DFT results

According to PBEsol, the (100) surface of SnGeO4 in Pmn21 (6.1 Å film) has an average nearest-neighbor distance of 1.848 Å, a slab thickness d between the centres of the outermost atoms of 6.017 Å and a smallest interatomic separation of 1.759 Å. According to PBEsol, the (11-20) surface plane of rhombohedral Ti3NbCN3 in R3m (7.6 Å film) has an average nearest-neighbor distance of 2.027 Å, a slab thickness d between the centres of the outermost atoms of 6.209 Å and a smallest interatomic separation of 1.957 Å. At the LDA level, the (010) surface of CoNiAlAs in Pmc21 (17.1 Å film) shows an average nearest-neighbor distance of 2.294 Å, a slab thickness d between the centres of the outermost atoms of 15.88 Å and a smallest interatomic separation of 2.229 Å. According to PBE, the (101) surface of Bi2O2Se in I4/mmm (3.7 Å film) has an average nearest-neighbor distance of 2.300 Å, a slab thickness d between the centres of the outermost atoms of 1.988 Å and a smallest interatomic separation of 2.132 Å. At the PBE+D3(BJ) level, a two-dimensional structure of trigonal ordered GaTe0.5Se0.5 in P3m1 (3 layers) shows an average nearest-neighbor distance of 2.518 Å, a separation of the outermost nuclei along the surface normal of 21.15 Å and an average spacing between adjacent layers of 8.118 Å. At the PBEsol level, the (11-20) surface plane of hexagonal CoCu in P-6m2 (4.9 Å film) shows an average nearest-neighbor distance of 2.349 Å, a slab thickness d between the centres of the outermost atoms of 3.654 Å and a smallest interatomic separation of 2.300 Å. At the PBEsol level, the (010) surface plane of orthorhombic VCoSi in Pnma (5.3 Å film) shows an average nearest-neighbor distance of 2.269 Å, a slab thickness d between the centres of the outermost atoms of 3.950 Å and a smallest interatomic separation of 2.197 Å. According to PBE+D3(BJ), a two-dimensional structure of monoclinic NbWSe4 in Cm (2 layers) has an average nearest-neighbor distance of 2.545 Å, a separation of the outermost nuclei along the surface normal of 9.720 Å and an average spacing between adjacent layers of 6.257 Å. According to PBEsol, the (10-10) surface plane of rhombohedral MgCaO2 in R-3m (3.7 Å film) has an average nearest-neighbor distance of 2.067 Å, a slab thickness d between the centres of the outermost atoms of 2.458 Å and a smallest interatomic separation of 1.984 Å. According to PBEsol, the (001) surface plane of tetragonal niobium disulfide in I41/amd (7.2 Å film) has an average nearest-neighbor distance of 2.376 Å, a slab thickness d between the centres of the outermost atoms of 5.075 Å and a smallest interatomic separation of 2.306 Å. According to PBE, the (0001) surface plane of hexagonal Sr3CrN3 in P63/m (13.1 Å film) (remark: doubtful) has an average nearest-neighbor distance of 2.123 Å, a slab thickness d between the centres of the outermost atoms of 10.48 Å and a smallest interatomic separation of 1.727 Å. According to PBE+D3(BJ), a two-dimensional structure of tetragonal CuSnO2 in P4mm (3 layers) has an average nearest-neighbor distance of 2.028 Å, a separation of the outermost nuclei along the surface normal of 9.983 Å and an average spacing between adjacent layers of 4.225 Å.